crystal & space group & system & method & remark & result \\
\hline
P on Si's site with added H near the interface of Si4O5N2 on Si(001) & - & 7.7 Å into the Si from interface 1 & TASK & one site in one model; a metastable level in HSE06; its depth differs with its charge; the same calculation in HSE06 missed its lab check & thermodynamic charge-state transition energy (+2/+1) from the top of the silicon valence band 0.17 eV \\
low quartz (SiO$_2$) & - & S-Ge pair (SO–GeSi), charge +1, spin 1/2, about C1 symmetry, nucleus: Ge with 3 O at 1.70 to 1.72 Å and 1 S at 2.25 Å, part of the defect, 2.25 Å from the atom with the most spin & HSE & the isotropic part lacks core polarization & smallest-magnitude principal value of the ⁷³Ge hyperfine tensor 9.75 MHz; ⁷³Ge principal hyperfine coupling constant of intermediate magnitude 9.92 MHz; largest-magnitude principal value of the ⁷³Ge hyperfine tensor 11.4 MHz \\
TaB$_2$ & No. 191 & Cr diffusion via vacancies, on Ta's site, paired with a vacancy of Ta & RPBE on r²SCAN geometries & not checked against measurements & E$_b$(solute–vacancy), with E$_b$ > 0 for attraction -0.02 eV \\
gaseous ZnEtI & - & name: ethyliodozinc & binary-encounter-Bethe (BEB) theory on G0W0 levels//ωB97X-D3(BJ) & not checked against measurements & electron-impact total ionization cross section (TICS) at 70 eV 14.5 Å²; electron-impact total ionization cross section (TICS) at 100 eV 13.9 Å²; electron-impact total ionization cross section (TICS) at 200 eV 11.0 Å²; electron-impact total ionization cross section (TICS) at 500 eV 6.61 Å²; electron-impact total ionization cross section (TICS) at 1000 eV 4.11 Å² \\
a Si dangling bond (backed by one Ge, one O and one Si) near the interface of HfO2/SiO2 on Si0.75Ge0.25(001) strained to Si & - & 0.6 Å into the Si0.75Ge0.25 from interface 1, the upper (001) face of Si0.75Ge0.25 against SiO2, total charge 0, reaction: Si-H + H2S → Si-SH + H2 & r²SCAN + harmonic transition-state theory & one path at one site in one model; an end point may not be fully relaxed; the reactants have a lower arrangement; only H's modes are counted; no tunnelling; not checked against measurements & KIE (k$_H$/k$_D$) of the forward reaction at 125 °C 2.3; KIE (k$_H$/k$_D$) of the forward reaction at 400 °C 1.9 \\
a free-standing (010) film of 6 cation layers cut from polar orthorhombic (Pca21) Hf0.5Zr0.5O2 & - & polar axis c, Hf and Zr in alternate planes, 2×1 cell, bare, doped with 1 Sr for Hf and 1 O vacancy per 53 Å² cell, dopants in the second cation layer & PBEsol on r²SCAN+rVV10 geometries & not checked against measurements & dopant formation energy with rock-salt SrO as source and monoclinic HfO$_2$ as sink 0.084 eV per Sr; doping-induced change in the vacuum level difference (dopant-side surface minus opposite surface) -0.71 eV \\
monoclinic HfO$_2$ & - & Cu-Zr pair ($\mathrm{Cu_{i}}$–$\mathrm{Zr_{Hf}}$), in its lowest form at each charge & r²SCAN & not checked against measurements & defect relaxation volume in charge state -1 at E$_F$ = E$_{VBM}$ 13.4 Å³; relaxation volume in charge state -1 with the Fermi level at the conduction band minimum 12.5 Å³; biaxial strain coefficient of the formation energy ((001) plane, tensile strain positive) in charge state -1, Fermi energy at the valence-band maximum -205 meV/%; dE_f/dε (uniaxial stress ∥ [100], tensile ε > 0, q = -1, E$_F$ = E$_{VBM}$) -149 meV/% \\
rutile GeO2 & P42/mnm & Ba on Ge's site & DD-RSH-CAM & - & emission FWHM at 300 K for electron capture in charge state 0 0.66 eV \\